[derived from AMSET without the carriers' screening of phonons (r2SCAN's bands fitted to HSE06's, with spin-orbit coupling), and from the phonons' Boltzmann equation (r2SCAN+rVV10)] BiO6ScSr2 [P21/c, monoclinic]: maximum figure of merit zT under electron doping at 300 K based on the computed lattice thermal conductivity = 0.0218
[derived from AMSET without the carriers' screening of phonons (r2SCAN's bands fitted to HSE06's, with spin-orbit coupling), and from the phonons' Boltzmann equation (r2SCAN+rVV10)] Ag2SiTe4Zn [I-42m, tetragonal]: maximum figure of merit zT under electron doping at 300 K based on the computed lattice thermal conductivity = 0.139
[derived from AMSET without the carriers' screening of phonons (r2SCAN's bands fitted to HSE06's, with spin-orbit coupling), and from the phonons' Boltzmann equation (r2SCAN+rVV10)] Cd4TeS3 [I-42m], temperature: 300: maximum figure of merit zT under electron doping at 300 K based on the computed lattice thermal conductivity = 0.0156
[derived from AMSET without the carriers' screening of phonons (r2SCAN's bands fitted to HSE06's, with spin-orbit coupling), and from the phonons' Boltzmann equation (r2SCAN)] AuScS2 [R-3m]: maximum figure of merit zT under electron doping at 300 K based on the computed lattice thermal conductivity = 0.053
[derived from AMSET without the carriers' screening of phonons (r2SCAN's bands fitted to HSE06's, with spin-orbit coupling), and from the phonons' Boltzmann equation (r2SCAN)] GeMg2N4Sn [Pmn21, orthorhombic]: maximum figure of merit zT under electron doping at 300 K based on the computed lattice thermal conductivity = 0.0023
[derived from AMSET without the carriers' screening of phonons (r2SCAN's bands fitted to HSE06's, with spin-orbit coupling), and from the phonons' Boltzmann equation (r2SCAN)] Bi2In4Se9 [P-3c1, trigonal]: maximum figure of merit zT under electron doping at 300 K based on the computed lattice thermal conductivity = 0.087